We ran PBEsol on Fe6Co (R-3m, rhombohedral) (at 1.5 GPa) and found that its volume strain εV is -0.699 %.